Computed values

compound	space group	theory	mixing energy relative to Al3BNP3 and Al3BNAs3 in the Cm structure [meV atom⁻¹]
monoclinic Al3BNAs2P	Cm	DFT-r2SCAN	-18.59